First-principles data

Si vacancy with added 3 H near the interface of pseudomorphic Si0.75Ge0.25 on Si(001), 3.4 Å from interface 1 on the Si side by HSE06 (remark: one site in one model) -> integrated spin density in charge state -1 0.00 μB
O vacancy near the interface of nitrided SiO2 on 4H-SiC(11-20), 2-coordinated site (all Si) in amorphous SiO2, 0.6 Å away from interface 1 by HSE06 (remark: one site in one model) -> integrated spin density in charge state -1 1 μB, nearest Si–Si spacing across the vacancy for q = -1 3.61 Å, peak single-atom spin from Hirshfeld population analysis, on Si, in the -1 charge state 0.52 μB
regular Si atom (as a self-trapping site) near the interface of HfO2/nitrided SiO2 on Si(001), within amorphous SiO2, 2.9 Å from interface 3 (second SiO2/HfO2 boundary), 4 O neighbours at the site by HSE06 (remark: one site in one model) -> integrated spin density in charge state 0 0.00 μB
interstitial H near the interface of SiO2 on Si(001), 2.7 Å into the amorphous SiO2 from interface 1, bonded to 1 O at charge +1, bonded to 1 Si at charge -1 by HSE06 (remark: one site in one model; its depth differs with its charge) -> integrated spin density in charge state +1 0.00 μB, shortest bond length of the H atom, to O, charge state +1 1.018 Å, partial charge of the hydrogen atom from intrinsic atomic orbitals, charge state +1 0.41 e
Si on Hf's site near the interface of monoclinic HfO2(001) on amorphous SiO2, interface 1, 3.9 Å deep in monoclinic HfO2, 7 bonds to O by HSE06 (remark: one site in one model) -> integrated spin density in charge state -2 0.00 μB, shortest bond length of the Si atom, to O, charge state -2 1.721 Å, partial charge of the silicon atom from intrinsic atomic orbitals, charge state -2 0.84 e
one Cl adatom on the Se-terminated face of free-standing Janus MoSSe monolayer (2H phase) by HSE06 (remark: such sites, shapes and spins missed their lab check) -> N_↑ − N_↓ (q = +1) 0.0 μB, minimum Cl–Se distance for defect charge +1 2.16 Å, perpendicular height of the Cl atom above the sheet's outermost atomic plane for q = +1 1.97 Å, Bader charge of the Cl atom in charge state +1 -0.27 e, N_↑ − N_↓ (q = 0) 1 μB, minimum Cl–Se distance for defect charge 0 2.55 Å
Ti_Si in the vicinity of the SiO2/Si3N4 heterointerface, 1.1 Å from interface 2 in a-SiO2, coordinated by 1 N and 3 O by HSE06 (remark: one site in one model) -> integrated spin density in charge state -1 1 μB, shortest bond length of the Ti atom, to O, charge state -1 1.894 Å, partial charge of the titanium atom from intrinsic atomic orbitals, charge state -1 1.37 e, peak single-atom spin from Hirshfeld population analysis, on Ti, in the -1 charge state 0.89 μB
Ga on In's site beside a vacancy of Se in free-standing monolayer InSe by HSE06 (remark: such sites, shapes and spins missed their lab check) -> N_↑ − N_↓ (q = +2) 0.0 μB, minimum Ga–Se distance for defect charge +2 2.39 Å, Bader charge of the Ga atom in charge state +2 0.64 e, N_↑ − N_↓ (q = +1) 1 μB, minimum Ga–Se distance for defect charge +1 2.40 Å, Bader charge of the Ga atom in charge state +1 0.62 e
N_O with added H near the a-Al2O3/a-InGaZnO4 interface, 6.6 Å into the a-InGaZnO4 from interface 2 by HSE06 (remark: one site in one model; the passivant doesn't stay bonded at the defect; its depth differs with its charge) -> integrated spin density in charge state +6 0.00 μB
O vacancy in the interfacial region of orthorhombic Hf0.5Zr0.5O2(100) on amorphous Al2O3, 3-coordinated site (all Al) in amorphous Al2O3, 3.9 Å away from interface 2 by HSE06 (remark: one site in one model) -> integrated spin density in charge state +2 0.00 μB, nearest Al–Al spacing across the vacancy for q = +2 3.09 Å
H_i near the interfaces of the ZrO2/SiO2/Si(001) stack, depth 0.7 Å in the amorphous SiO2, from interface 2 (the first interface between SiO2 and ZrO2), 1 O neighbours in charge state +1, 1 Si in charge state -1 by HSE06 (remark: one site in one model; its depth differs with its charge) -> integrated spin density in charge state -1 0.00 μB, shortest bond length of the H atom, to Si, charge state -1 1.465 Å, partial charge of the hydrogen atom from intrinsic atomic orbitals, charge state -1 -0.19 e
C on O's site with added H near the interface of amorphous Al2O3 on amorphous InGaZn4O7, 6.6 Å into the amorphous InGaZn4O7 from interface 1 by HSE06 (remark: one site in one model; the passivant doesn't stay bonded at the defect; its depth differs with its charge) -> integrated spin density in charge state +5 0.00 μB
interstitial gallium near the interface between amorphous HfO2 and the underlying amorphous In3GaZn2O8, 7.0 Å into the amorphous In3GaZn2O8 from interface 2, bonded to 4 O at charge +3 by HSE06 (remark: one site in one model) -> integrated spin density in charge state +3 0.00 μB, shortest bond length of the Ga atom, to O, charge state +3 1.792 Å, partial charge of the gallium atom from intrinsic atomic orbitals, charge state +3 1.07 e
interstitial hydrogen near the interface between amorphous La2O3 and the underlying amorphous SiO2, site in a-La2O3 at 5.3 Å from interface no. 2, bound to 1 O in the +1 state and to 3 La in the -1 state by HSE06 (remark: one site in one model) -> integrated spin density in charge state -1 0.00 μB, shortest bond length of the H atom, to La, charge state -1 2.618 Å, partial charge of the hydrogen atom from intrinsic atomic orbitals, charge state -1 -0.33 e
V_O+F near the SiO2/Si0.75Ge0.25(001) interface, with the Si0.75Ge0.25 strained to Si, 0.3 angstroms inside the Si0.75Ge0.25 from interface 1 by HSE06 (remark: one site in one model) -> integrated spin density in charge state 0 1 μB, shortest bond length of the F atom, to Si, charge state 0 1.607 Å, partial charge of the fluorine atom from intrinsic atomic orbitals, charge state 0 -0.53 e, peak single-atom spin from Hirshfeld population analysis, on Si, in the 0 charge state 0.48 μB
V_O + F near the Si4O5N2/Si(001) interface, 1.5 Å into the a-Si4O5N2 from interface 1 by HSE06 (remark: one site in one model; the passivant doesn't stay bonded at the defect; its rebonding leaves an atom further out short of a bond) -> integrated spin density in charge state 0 1 μB, shortest bond length of the F atom, to Si, charge state 0 1.650 Å, partial charge of the fluorine atom from intrinsic atomic orbitals, charge state 0 -0.55 e, peak single-atom spin from Hirshfeld population analysis, on Si, in the 0 charge state 0.37 μB
interstitial oxygen near the interface between amorphous HfO2 and the underlying amorphous Al2O3, d = 4.9 Å from interface 1 into a-Al2O3, first shell: 2 Al / 1 O (charge 0), 3 Al (charge -2) by HSE06 (remark: one site in one model; the defect moves or rebonds away from this site; its depth differs with its charge) -> integrated spin density in charge state -1 1 μB, shortest bond length of the O atom, to Al, charge state -1 1.777 Å, partial charge of the oxygen atom from intrinsic atomic orbitals, charge state -1 -0.91 e, peak single-atom spin from Hirshfeld population analysis, on O, in the -1 charge state 0.58 μB
interstitial H near the interface of amorphous Al2O3 on ZnO(11-20), 0.8 Å deep on the ZnO side of interface 1, q = +1 bonds to 1 O, q = -1 bonds to 2 Zn by HSE06 (remark: one site in one model; its depth differs with its charge) -> integrated spin density in charge state +1 0.00 μB, shortest bond length of the H atom, to O, charge state +1 0.967 Å, partial charge of the hydrogen atom from intrinsic atomic orbitals, charge state +1 0.38 e
Zr on Si's site near the interface of Hf0.5Zr0.5O2/SiO2 on Si(001), within amorphous SiO2, 0.4 Å from interface 3 (second SiO2/Hf0.5Zr0.5O2 boundary), 4 O neighbours at the site by HSE06 (remark: one site in one model) -> integrated spin density in charge state 0 0.00 μB, shortest bond length of the Zr atom, to O, charge state 0 1.955 Å, partial charge of the zirconium atom from intrinsic atomic orbitals, charge state 0 1.64 e
(V_O + H) near the interface of polar-oriented GaN with overlying SiO2, interface 2 between GaN (N face, (000-1)) and amorphous SiO2, 1.4 Å into the SiO2 by HSE06 (remark: one site in one model; its depth differs with its charge) -> integrated spin density in charge state -1 0.00 μB, shortest bond length of the H atom, to Si, charge state -1 1.482 Å, partial charge of the hydrogen atom from intrinsic atomic orbitals, charge state -1 -0.17 e
one Br atom on a free-standing graphene sheet with a 21.8° pentagon–heptagon tilt boundary, at the landing position by r2SCAN+rVV10 (remark: the spin state depends on the k-mesh) -> net spin magnetic moment μs 0.98 μB
V_O + N near the interface of a-Al2O3 on bixbyite In2O3(001), 1.2 Å into the a-Al2O3 from interface 1 by HSE06 (remark: one site in one model) -> integrated spin density in charge state +3 0.00 μB, shortest bond length of the N atom, to O, charge state +3 1.453 Å, partial charge of the nitrogen atom from intrinsic atomic orbitals, charge state +3 -0.20 e
interstitial O near the interface of amorphous Al2O3 on amorphous SiO2, 0.5 Å into the amorphous Al2O3 from interface 2, bonded to 1 O + 1 Si at charge +1, bonded to 1 Al + 1 Si at charge -2 by HSE06 (remark: one site in one model) -> integrated spin density in charge state 0 0.00 μB, nearest-neighbour distance of the O atom (O–O), q = 0 1.475 Å, partial charge of the oxygen atom from intrinsic atomic orbitals, charge state 0 -0.45 e
near-interface V_O, amorphous Al2O3 on 1L MoS2, 3-coordinated site (all Al) in amorphous Al2O3, 2.1 Å away from interface 1 by HSE06+D3(BJ) (remark: one site in one model) -> integrated spin density in charge state +1 1 μB, nearest Al–Al spacing across the vacancy for q = +1 3.31 Å, peak single-atom spin from Hirshfeld population analysis, on Al, in the +1 charge state 0.40 μB
C_O with added H near the a-Al2O3/a-InGa3Zn2O8 interface, 1.0 Å into the a-InGa3Zn2O8 from interface 1 by HSE06 (remark: one site in one model) -> integrated spin density in charge state 0 1 μB, peak single-atom spin from Hirshfeld population analysis, on C, in the 0 charge state 0.63 μB
interstitial H near the interface of Al2O3 on Ge(001), 0.2 Å into the Ge from interface 1, the upper (001) face of Ge against Al2O3, bonded to 1 O at charge +1, bonded to 1 Ge at charge -1 by HSE06 (remark: one site in one model; its depth differs with its charge) -> integrated spin density in charge state +1 0.00 μB, shortest bond length of the H atom, to O, charge state +1 0.996 Å, partial charge of the hydrogen atom from intrinsic atomic orbitals, charge state +1 0.38 e
interstitial H near the interface of SiO2 on relaxed Si0.25Ge0.75(001), site in a-SiO2 at 1.5 Å from interface no. 2, bound to 1 O in the +1 state and to 1 Si in the -1 state by HSE06 (remark: one site in one model) -> integrated spin density in charge state +1 0.00 μB, shortest bond length of the H atom, to O, charge state +1 0.982 Å, partial charge of the hydrogen atom from intrinsic atomic orbitals, charge state +1 0.42 e
W on Ga's site with added H near the interface of amorphous SiO2 on β-Ga2O3(-201), β-Ga2O3, 2.6 Å from interface 1 by HSE06 (remark: one site in one model; its depth differs with its charge) -> integrated spin density in charge state +1 1 μB, peak single-atom spin from Hirshfeld population analysis, on W, in the +1 charge state 0.77 μB
free-standing graphene with a 16-atom hole (four rings, fused as in pyrene) whose 10 rim atoms each carry one F, periodic model of the sheet, 122 atoms per cell by r2SCAN+rVV10 (remark: the spin state depends on the k-mesh) -> net spin magnetic moment μs 0.18 μB
a regular Si-Si bond with added H near the interface of SiO2 on Si0.5Ge0.5(001) strained to Si, 1.6 Å into the Si0.5Ge0.5 from interface 1 by HSE06 (remark: one site in one model; its depth differs with its charge) -> integrated spin density in charge state -1 0.00 μB, shortest bond length of the H atom, to Si, charge state -1 1.526 Å, partial charge of the hydrogen atom from intrinsic atomic orbitals, charge state -1 -0.20 e
V_N near the HfO2/GaN(0001) interface, GaN (000-1) N-face against HfO2, interface 2, 6.2 Å into GaN, site bonded to 4 Ga by HSE06 (remark: one site in one model) -> integrated spin density in charge state 0 1 μB, nearest Ga–Ga spacing across the vacancy for q = 0 2.94 Å, peak single-atom spin from Hirshfeld population analysis, on Ga, in the 0 charge state 0.16 μB
near-interface V_O, amorphous HfO2 on 1L MoS2, 4-coordinated site (all Hf) in amorphous HfO2, 4.3 Å away from interface 2 by HSE06+D3(BJ) (remark: one site in one model) -> integrated spin density in charge state +2 0.00 μB, nearest Hf–Hf spacing across the vacancy for q = +2 3.42 Å